Relaxed structures from a DFT study of B on C's site at the C core of the Lomer edge dislocation in SiC (F-43m)

They can include metastable forms and reference structures, such as a clean host or a free molecule. Learned potentials proposed many of the starting structures, and made any amorphous part.

The defect in the dipole's cell (BC279Si280, net moment 1 μB), relaxed in r2SCAN:
560
Lattice="15.3561 -15.482 -1.5404 15.3562 15.482 1.5401 0 0 12.3218" pbc="T T T"
Si 15.319 -13.817 -0.001
C 16.972 -12.723 -0.001
C 13.921 -12.648 -0.001
Si 15.749 -9.396 0
Si 18.828 -9.443 -0.001
Si 12.738 -9.319 0.002
Si 9.729 -9.207 0.005
C 20.43 -8.356 -0.001
C 14.276 -8.265 0.001
C 17.313 -8.305 -0.001
C 8.187 -8.196 0.003
C 11.27 -8.208 0.003
Si 6.649 -5.161 0.002
Si 9.725 -5.161 0.002
Si 12.733 -5.072 0.002
Si 15.729 -4.989 0
Si 18.816 -4.951 -0.001
Si 21.959 -4.891 -0.008
Si 25.114 -4.88 -0.005
C 8.187 -4.177 0.002
C 5.179 -4.059 0.001
C 11.196 -4.059 0.002
C 14.162 -3.906 0.001
C 17.21 -3.861 0
C 20.33 -3.795 -0.001
C 26.763 -3.811 -0.024
C 23.515 -3.718 -0.012
Si 7.038 -1.039 0.001
Si 9.337 -1.039 0.001
Si 4.18 -0.676 0
Si 12.197 -0.677 0
Si 1.132 -0.581 -0.002
Si 15.247 -0.583 0
Si 18.35 -0.517 0.001
Si 28.749 -0.511 -0.007
Si 21.54 -0.375 0.004
C 15.073 -14.902 1.538
Si 14.078 -11.561 1.541
Si 17.125 -11.631 1.54
C 18.76 -10.561 1.54
C 15.666 -10.488 1.54
C 12.679 -10.373 1.542
Si 8.187 -7.183 1.544
Si 11.272 -7.186 1.543
Si 14.286 -7.196 1.541
Si 17.324 -7.193 1.54
Si 20.433 -7.207 1.539
Si 23.54 -7.208 1.538
C 6.64 -6.177 1.542
C 9.733 -6.177 1.543
C 12.777 -6.119 1.542
C 15.786 -6.083 1.541
C 18.863 -6.077 1.54
C 21.981 -6.042 1.539
Si 8.188 -3.174 1.542
Si 5.252 -3.016 1.541
Si 11.123 -3.016 1.542
Si 14.036 -2.822 1.541
Si 17.086 -2.759 1.541
Si 20.232 -2.669 1.54
Si 26.867 -2.672 1.504
Si 23.491 -2.553 1.539
C 6.772 -2.048 1.541
C 9.603 -2.049 1.542
C 3.933 -1.758 1.54
C 12.443 -1.758 1.541
C 15.458 -1.67 1.541
C 18.543 -1.612 1.541
C 28.554 -1.605 1.532
C 21.723 -1.486 1.541
Si 6.236 1.436 1.54
Si 10.14 1.435 1.54
Si 3.051 1.599 1.54
Si 13.326 1.598 1.54
Si 16.416 1.661 1.541
Si 19.436 1.756 1.542
Si 27.658 1.764 1.543
C 8.188 2.408 1.539
C 4.781 2.655 1.54
C 11.595 2.655 1.539
C 14.762 2.757 1.54
C 17.815 2.829 1.541
C 20.702 3.045 1.545
C 26.388 3.049 1.544
C 23.542 3.324 1.548
Si 6.622 5.944 1.539
Si 9.752 5.945 1.538
Si 12.902 6.039 1.538
Si 15.984 6.083 1.539
Si 18.993 6.162 1.542
Si 22.001 6.275 1.544
C 8.186 7.109 1.538
C 11.299 7.128 1.537
C 14.418 7.175 1.537
C 17.455 7.216 1.54
C 20.46 7.274 1.542
Si 18.997 10.41 1.541
Si 12.916 10.524 1.527
Si 16.002 10.492 1.538
C 14.52 11.621 1.536
C 17.569 11.576 1.539
B 25.25 -1.487 1.559
Si 22.255 2.085 1.55
Si 24.835 2.09 1.556
Si 15.317 -13.817 3.079
C 16.971 -12.724 3.08
C 13.922 -12.645 3.083
Si 15.749 -9.396 3.081
Si 18.828 -9.443 3.08
Si 12.738 -9.318 3.083
Si 9.729 -9.206 3.086
C 20.43 -8.356 3.08
C 14.276 -8.264 3.082
C 17.313 -8.305 3.08
C 8.186 -8.195 3.084
C 11.27 -8.207 3.083
Si 6.649 -5.162 3.083
Si 9.725 -5.162 3.083
Si 12.733 -5.072 3.082
Si 15.729 -4.989 3.081
Si 18.816 -4.951 3.081
Si 21.958 -4.89 3.085
Si 25.11 -4.876 3.074
C 8.187 -4.177 3.082
C 5.178 -4.059 3.082
C 11.195 -4.059 3.082
C 14.162 -3.906 3.081
C 17.21 -3.861 3.081
C 20.33 -3.795 3.081
C 26.748 -3.794 3.077
C 23.515 -3.717 3.09
Si 7.038 -1.039 3.081
Si 9.337 -1.039 3.081
Si 4.179 -0.676 3.08
Si 12.196 -0.677 3.081
Si 1.129 -0.581 3.079
Si 15.247 -0.583 3.081
Si 18.351 -0.516 3.081
Si 28.736 -0.51 3.077
Si 21.545 -0.369 3.078
Si 25.548 -0.328 3.106
C 5.898 0.377 3.08
C 10.477 0.377 3.08
C 2.802 0.516 3.08
C 13.575 0.515 3.08
C 16.661 0.576 3.081
C 19.758 0.674 3.083
C 27.346 0.697 3.092
C 22.731 1.069 3.096
C 24.353 1.102 3.114
Si 8.187 3.577 3.079
Si 4.908 3.761 3.08
Si 11.467 3.761 3.079
Si 14.607 3.85 3.08
Si 17.656 3.917 3.081
Si 20.608 4.099 3.085
Si 26.48 4.102 3.086
Si 23.542 4.29 3.09
C 6.596 4.782 3.079
C 9.778 4.782 3.079
C 12.97 4.921 3.079
C 16.066 4.991 3.08
C 19.053 5.107 3.082
C 22.011 5.27 3.085
C 25.074 5.27 3.085
Si 11.294 8.279 3.077
Si 14.406 8.288 3.077
Si 17.444 8.285 3.08
Si 20.458 8.295 3.083
C 9.74 9.445 3.076
C 12.865 9.405 3.074
C 15.944 9.399 3.079
C 18.953 9.363 3.081
Si 14.648 12.725 3.076
Si 17.696 12.661 3.08
C 16.277 13.814 3.078
C 15.068 -14.904 4.618
Si 14.078 -11.56 4.621
Si 17.125 -11.631 4.62
C 18.76 -10.561 4.62
C 15.667 -10.487 4.621
C 12.679 -10.371 4.625
Si 8.187 -7.183 4.624
Si 11.272 -7.186 4.623
Si 14.287 -7.195 4.622
Si 17.324 -7.193 4.621
Si 20.432 -7.208 4.622
Si 23.541 -7.21 4.619
C 6.64 -6.177 4.623
C 9.733 -6.177 4.623
C 12.777 -6.118 4.622
C 15.786 -6.083 4.621
C 18.864 -6.077 4.621
C 21.98 -6.045 4.624
Si 8.187 -3.174 4.622
Si 5.25 -3.016 4.622
Si 11.124 -3.016 4.622
Si 14.039 -2.822 4.621
Si 17.094 -2.759 4.621
Si 20.253 -2.669 4.619
Si 26.827 -2.661 4.61
Si 23.541 -2.542 4.615
C 6.771 -2.049 4.622
C 9.603 -2.049 4.622
C 3.93 -1.758 4.62
C 12.444 -1.758 4.621
C 15.463 -1.67 4.621
C 18.556 -1.612 4.621
C 28.528 -1.609 4.615
C 21.768 -1.481 4.621
C 25.314 -1.475 4.647
Si 6.235 1.435 4.62
Si 10.14 1.435 4.62
Si 3.049 1.599 4.62
Si 13.326 1.598 4.62
Si 16.415 1.662 4.621
Si 19.436 1.758 4.622
Si 27.659 1.769 4.624
Si 22.252 2.09 4.631
Si 24.83 2.107 4.638
C 8.187 2.408 4.62
C 4.78 2.655 4.62
C 11.595 2.655 4.62
C 14.761 2.757 4.62
C 17.814 2.829 4.622
C 20.698 3.049 4.627
C 26.389 3.055 4.629
C 23.535 3.335 4.637
Si 6.621 5.944 4.62
Si 9.752 5.945 4.619
Si 12.902 6.039 4.619
Si 15.983 6.084 4.62
Si 18.992 6.162 4.623
Si 22 6.276 4.626
C 8.186 7.109 4.619
C 11.298 7.128 4.617
C 14.417 7.176 4.618
C 17.454 7.217 4.621
C 20.459 7.275 4.623
Si 18.996 10.41 4.621
Si 12.912 10.533 4.614
Si 16 10.493 4.619
C 14.518 11.623 4.616
C 17.568 11.576 4.62
Si 15.316 -13.819 6.158
C 16.969 -12.724 6.16
C 13.918 -12.649 6.16
Si 15.75 -9.395 6.161
Si 18.828 -9.444 6.161
Si 12.739 -9.316 6.163
Si 9.729 -9.204 6.167
C 20.43 -8.357 6.161
C 14.277 -8.263 6.163
C 17.314 -8.304 6.161
C 8.187 -8.194 6.166
C 11.271 -8.206 6.165
Si 6.648 -5.161 6.163
Si 9.725 -5.161 6.163
Si 12.734 -5.071 6.162
Si 15.731 -4.989 6.161
Si 18.82 -4.95 6.16
Si 21.965 -4.884 6.159
Si 25.12 -4.881 6.156
C 8.187 -4.177 6.163
C 5.178 -4.059 6.162
C 11.196 -4.059 6.162
C 14.163 -3.906 6.162
C 17.214 -3.861 6.161
C 20.338 -3.792 6.16
C 26.748 -3.792 6.153
C 23.542 -3.695 6.16
Si 7.037 -1.039 6.162
Si 9.337 -1.039 6.162
Si 4.177 -0.677 6.161
Si 12.197 -0.677 6.161
Si 1.125 -0.582 6.159
Si 15.249 -0.583 6.161
Si 18.354 -0.517 6.161
Si 28.732 -0.514 6.156
Si 21.55 -0.368 6.161
Si 25.538 -0.362 6.166
C 5.897 0.377 6.161
C 10.478 0.377 6.161
C 2.799 0.515 6.16
C 13.576 0.515 6.161
C 16.664 0.576 6.161
C 19.761 0.672 6.162
C 27.329 0.678 6.161
C 22.729 1.067 6.171
C 24.36 1.071 6.172
Si 8.187 3.576 6.16
Si 4.908 3.761 6.16
Si 11.467 3.761 6.16
Si 14.607 3.85 6.16
Si 17.656 3.917 6.162
Si 20.607 4.101 6.166
Si 26.481 4.106 6.167
Si 23.54 4.296 6.173
C 6.596 4.782 6.16
C 9.778 4.782 6.159
C 12.971 4.92 6.159
C 16.066 4.991 6.16
C 19.052 5.108 6.164
C 22.009 5.274 6.169
C 25.074 5.273 6.168
Si 11.294 8.278 6.157
Si 14.406 8.288 6.158
Si 17.443 8.285 6.161
Si 20.458 8.296 6.164
C 9.741 9.445 6.157
C 12.864 9.405 6.156
C 15.943 9.399 6.159
C 18.953 9.364 6.162
Si 14.634 12.725 6.156
Si 17.69 12.661 6.16
C 16.267 13.813 6.159
C 15.069 -14.904 7.699
Si 14.079 -11.56 7.699
Si 17.125 -11.631 7.7
C 18.76 -10.562 7.7
C 15.667 -10.487 7.7
C 12.679 -10.373 7.704
Si 8.187 -7.181 7.705
Si 11.273 -7.185 7.704
Si 14.288 -7.195 7.703
Si 17.325 -7.193 7.701
Si 20.434 -7.207 7.7
Si 23.543 -7.21 7.698
C 6.64 -6.176 7.704
C 9.734 -6.176 7.704
C 12.778 -6.118 7.703
C 15.788 -6.082 7.702
C 18.867 -6.076 7.701
C 21.987 -6.039 7.7
Si 8.187 -3.174 7.703
Si 5.25 -3.016 7.702
Si 11.124 -3.016 7.702
Si 14.04 -2.821 7.702
Si 17.095 -2.759 7.701
Si 20.255 -2.669 7.701
Si 26.832 -2.669 7.693
Si 23.543 -2.542 7.7
C 6.771 -2.048 7.702
C 9.603 -2.049 7.702
C 3.929 -1.758 7.701
C 12.445 -1.758 7.702
C 15.464 -1.671 7.701
C 18.558 -1.612 7.701
C 28.529 -1.611 7.696
C 21.771 -1.482 7.701
C 25.317 -1.481 7.7
Si 6.235 1.435 7.701
Si 10.14 1.435 7.701
Si 3.048 1.598 7.7
Si 13.327 1.597 7.701
Si 16.417 1.661 7.701
Si 19.438 1.756 7.702
Si 27.654 1.761 7.698
Si 22.254 2.087 7.708
Si 24.834 2.092 7.704
C 8.188 2.408 7.7
C 4.78 2.655 7.7
C 11.595 2.654 7.7
C 14.763 2.756 7.7
C 17.816 2.828 7.702
C 20.701 3.046 7.707
C 26.388 3.049 7.707
C 23.543 3.324 7.711
Si 6.622 5.944 7.7
Si 9.752 5.944 7.699
Si 12.902 6.038 7.699
Si 15.983 6.084 7.7
Si 18.993 6.162 7.704
Si 22 6.278 7.708
C 8.187 7.108 7.699
C 11.299 7.127 7.698
C 14.418 7.176 7.698
C 17.454 7.217 7.702
C 20.459 7.276 7.706
Si 18.996 10.411 7.702
Si 12.91 10.533 7.695
Si 15.999 10.493 7.699
C 14.516 11.622 7.697
C 17.566 11.576 7.7
Si 15.32 -13.817 9.238
C 16.972 -12.724 9.24
C 13.924 -12.646 9.237
Si 15.749 -9.396 9.241
Si 18.828 -9.444 9.24
Si 12.739 -9.318 9.244
Si 9.729 -9.205 9.246
C 20.43 -8.357 9.239
C 14.277 -8.264 9.242
C 17.314 -8.305 9.241
C 8.187 -8.195 9.245
C 11.271 -8.207 9.244
Si 6.649 -5.161 9.244
Si 9.726 -5.161 9.244
Si 12.734 -5.071 9.243
Si 15.731 -4.989 9.242
Si 18.82 -4.95 9.241
Si 21.965 -4.885 9.241
Si 25.121 -4.883 9.237
C 8.187 -4.176 9.243
C 5.178 -4.058 9.243
C 11.197 -4.058 9.243
C 14.164 -3.906 9.242
C 17.214 -3.861 9.242
C 20.338 -3.793 9.241
C 26.751 -3.796 9.23
C 23.543 -3.695 9.239
Si 7.038 -1.039 9.242
Si 9.337 -1.039 9.242
Si 4.178 -0.677 9.241
Si 12.197 -0.677 9.242
Si 1.127 -0.582 9.239
Si 15.249 -0.583 9.242
Si 18.354 -0.517 9.242
Si 28.736 -0.516 9.236
Si 21.548 -0.371 9.243
Si 25.546 -0.367 9.226
C 5.897 0.377 9.241
C 10.478 0.376 9.241
C 2.8 0.515 9.24
C 13.576 0.515 9.241
C 16.664 0.575 9.242
C 19.762 0.671 9.242
C 27.331 0.676 9.237
C 24.359 1.061 9.249
Si 8.188 3.576 9.24
Si 4.908 3.76 9.24
Si 11.467 3.76 9.24
Si 14.608 3.849 9.24
Si 17.657 3.916 9.242
Si 20.609 4.098 9.247
Si 26.481 4.104 9.243
Si 23.545 4.29 9.249
C 6.596 4.781 9.24
C 9.779 4.781 9.239
C 12.971 4.92 9.239
C 16.068 4.99 9.24
C 19.055 5.105 9.244
C 22.013 5.269 9.248
C 25.075 5.27 9.247
Si 11.296 8.276 9.237
Si 14.406 8.287 9.238
Si 17.444 8.286 9.241
Si 20.458 8.297 9.245
C 9.743 9.444 9.237
C 12.865 9.404 9.235
C 15.943 9.399 9.239
C 18.953 9.364 9.243
Si 14.635 12.723 9.237
Si 17.69 12.661 9.24
C 16.267 13.812 9.239
C 22.731 1.061 9.251
C 15.076 -14.901 10.778
Si 14.078 -11.561 10.781
Si 17.125 -11.631 10.781
C 18.76 -10.561 10.78
C 15.666 -10.488 10.781
C 12.678 -10.374 10.783
Si 8.187 -7.182 10.785
Si 11.272 -7.186 10.784
Si 14.287 -7.196 10.783
Si 17.324 -7.194 10.781
Si 20.432 -7.209 10.778
Si 23.541 -7.211 10.778
C 6.64 -6.176 10.784
C 9.734 -6.176 10.784
C 12.777 -6.118 10.783
C 15.786 -6.083 10.782
C 18.864 -6.078 10.78
C 21.981 -6.046 10.776
Si 8.187 -3.174 10.783
Si 5.251 -3.016 10.783
Si 11.124 -3.016 10.783
Si 14.039 -2.821 10.782
Si 17.094 -2.759 10.782
Si 20.252 -2.671 10.783
Si 26.84 -2.674 10.769
Si 23.54 -2.547 10.787
C 6.772 -2.048 10.783
C 9.603 -2.048 10.783
C 3.931 -1.758 10.782
C 12.445 -1.758 10.782
C 15.463 -1.67 10.782
C 18.557 -1.612 10.782
C 28.534 -1.61 10.776
C 21.768 -1.483 10.783
C 25.327 -1.481 10.757
Si 6.236 1.435 10.781
Si 10.14 1.435 10.781
Si 3.05 1.598 10.78
Si 13.327 1.597 10.781
Si 16.417 1.661 10.782
Si 19.437 1.755 10.783
Si 27.666 1.766 10.772
Si 22.257 2.08 10.789
Si 24.84 2.089 10.771
C 8.188 2.408 10.781
C 4.781 2.655 10.781
C 11.595 2.655 10.781
C 14.763 2.756 10.781
C 17.816 2.828 10.782
C 20.705 3.042 10.788
C 26.389 3.046 10.786
C 23.545 3.319 10.792
Si 6.622 5.943 10.78
Si 9.753 5.944 10.779
Si 12.903 6.038 10.779
Si 15.984 6.083 10.78
Si 18.994 6.162 10.784
Si 22.002 6.276 10.787
C 8.187 7.107 10.779
C 11.299 7.126 10.778
C 14.42 7.173 10.777
C 17.455 7.216 10.781
C 20.46 7.274 10.784
Si 18.996 10.411 10.782
Si 12.912 10.529 10.775
Si 16 10.492 10.779
C 14.517 11.621 10.778
C 17.567 11.576 10.781
Si 25.594 -0.341 12.268
C 5.899 0.377 12.322
C 10.477 0.377 12.322
C 2.803 0.516 12.321
C 13.575 0.515 12.322
C 16.662 0.576 12.322
C 19.759 0.672 12.323
C 27.349 0.69 12.307
C 22.74 1.055 12.337
C 24.348 1.063 12.339
Si 8.188 3.576 12.321
Si 4.908 3.761 12.321
Si 11.467 3.761 12.321
Si 14.608 3.849 12.321
Si 17.657 3.916 12.322
Si 20.609 4.098 12.326
Si 26.48 4.101 12.327
Si 23.545 4.289 12.331
C 6.596 4.782 12.32
C 9.779 4.782 12.32
C 12.971 4.92 12.32
C 16.068 4.991 12.321
C 19.055 5.106 12.324
C 22.013 5.268 12.326
C 25.075 5.269 12.326
Si 11.296 8.276 12.317
Si 14.408 8.284 12.316
Si 17.445 8.285 12.321
Si 20.458 8.296 12.324
C 9.742 9.442 12.317
C 12.869 9.398 12.312
C 15.945 9.398 12.319
C 18.954 9.364 12.322
Si 14.639 12.723 12.318
Si 17.692 12.661 12.321
C 16.27 13.813 12.32
